DFT results

Ba3Al2Sn2 (Immm) by DFT-r2SCAN → bulk modulus 33 GPa
SrPt3Au9 (C2/m) by DFT-r2SCAN → states at the Fermi level per eV per atom of its element (Sr 4d) 0.14, states at the Fermi level per eV per atom of its element (Pt 5d) 0.42, states at the Fermi level per eV per atom of its element (Au 5d) 0.10
RaSrAmSbO6 (P-1) by DFT-r2SCAN → mean Bader basin volume (Ra) 25.2 Å³, mean Bader basin volume (Sr) 17.9 Å³, mean Bader basin volume (Am) 16.9 Å³, mean Bader basin volume (Sb) 9.0 Å³, mean Bader basin volume (O) 14.3 Å³
Sr2Cu2TeSF2 (P4mm) by r2SCAN with spin–orbit coupling → valence spin splitting 0.00 meV, valence spin splitting coefficient α 0.07 eV Å, conduction spin splitting 0.00 meV
CsMgCrF6 (P312) by r2SCAN+U → magnetic moment 0.3 μB per atom
YPd2Sn4 (Pnma) by DFT-r2SCAN → nearest neighbours (Pd–Sn) 2.71 Å, nearest neighbours (Y–Sn) 3.17 Å
LaZrIn2 (P4/mmm) by DFT-r2SCAN → electrons per atom (filled shells, In 5s) 1.1, band centre from the Fermi level (filled shells, In 5s) -5.69 eV, electrons per atom (filled shells, In 5p) 2.1, band centre from the Fermi level (filled shells, In 5p) -2.19 eV
Rb3Ca2PbBr9 (P-3m1) by r2SCAN+rVV10 → mean Bader basin volume (Rb) 34.7 Å³, mean Bader basin volume (Ca) 13.1 Å³, mean Bader basin volume (Pb) 23.4 Å³, mean Bader basin volume (Br) 44.5 Å³